DFT results

[DFT-PBEsol] ferroelectric LiNbO3 (space group R3c): lowest optical phonon at the zone centre (negative if imaginary) = 149.0 cm⁻¹, mean electronic relative permittivity = 5.482, long-wavelength refractive index (mean over directions) = 2.341, birefringence (extraordinary less ordinary index) = -0.036 [experiment: electronic permittivity = 4.5 (single crystal, at 1060 nm, square of refractive index at 1.06 um), refractive index = 2.23, size of the birefringence = 0.09 (single crystal, at 589 nm)]
[DFT-PBE] InSbSeTe2, 2D sheet: lowest optical phonon at the zone centre (negative if imaginary) = 32.11 cm⁻¹
[DFT-PBE] ScGaN2 (space group R-3m, No. 166), -1% biaxial strain in the (0001) plane: lowest optical phonon at the zone centre (negative if imaginary) = 129.7 cm⁻¹, mean electronic relative permittivity = 8.978
[PET-OMat-S (machine-learned potential)] Ni3Cu3Al2 (space group P-4m2, No. 115): lowest optical phonon at the zone centre (negative if imaginary) = 145.3 cm⁻¹